{"formula": "fcc Au (110) on top of wurtz-stannite Cu2CdSiS4 (010)", "xc": "r²SCAN+rVV10", "minimum atom–atom distance between film and substrate [Å]": 2.45, "interface dipole potential [eV]": 0.285}
{"formula": "P4/mmm MnGa(001) on Pm-3m RbCaF3(100)", "xc": "r²SCAN+rVV10", "minimum atom–atom distance between film and substrate [Å]": 2.03}
{"formula": "hexagonal Sr (0001) on top of cubic Sc4C3 (110)", "xc": "r²SCAN+rVV10", "minimum atom–atom distance between film and substrate [Å]": 2.67}
{"formula": "Pm-3m LaPb3(100) on I41/a BaWO4(001)", "xc": "r²SCAN+rVV10", "minimum atom–atom distance between film and substrate [Å]": 2.56, "interface dipole potential [eV]": 0.743}
{"formula": "orthorhombic CuTe (001) on top of cubic La2Hf2O7 (110)", "xc": "r²SCAN+rVV10", "minimum atom–atom distance between film and substrate [Å]": 3.29, "interface dipole potential [eV]": -0.203}
{"formula": "Fm-3m Cu(111) on P-4m2 HgCdTe2(112) [zincblende (110)], fit 4", "xc": "r²SCAN+rVV10", "minimum atom–atom distance between film and substrate [Å]": 2.54, "interface dipole potential [eV]": 0.500}
{"formula": "bcc Mo (100) on top of cubic Ar (111), lattice match 4", "xc": "r²SCAN+rVV10", "minimum atom–atom distance between film and substrate [Å]": 3.58, "interface dipole potential [eV]": 0.840}
{"formula": "orthorhombic FeAl3Si2 (001) on top of cubic KMnF3 (100)", "xc": "r²SCAN+rVV10", "minimum atom–atom distance between film and substrate [Å]": 1.79, "interface dipole potential [eV]": 0.196}
{"formula": "hexagonal Co (10-10) on top of β-BaCu4S3 (010)", "xc": "r²SCAN+rVV10", "minimum atom–atom distance between film and substrate [Å]": 2.28, "interface dipole potential [eV]": 2.48}
{"formula": "Fm-3m Fe3Si(100) on Cmcm AgCuS(010)", "xc": "r²SCAN+rVV10", "minimum atom–atom distance between film and substrate [Å]": 2.29, "interface dipole potential [eV]": -0.845}
{"formula": "fcc Cu (100) on top of tetragonal LaOF (001)", "xc": "r²SCAN+rVV10", "minimum atom–atom distance between film and substrate [Å]": 2.05, "interface dipole potential [eV]": -0.200}
{"formula": "fcc Cu (100) on top of spinel MgIn2S4 (100)", "xc": "r²SCAN+rVV10", "minimum atom–atom distance between film and substrate [Å]": 2.24, "interface dipole potential [eV]": -0.622}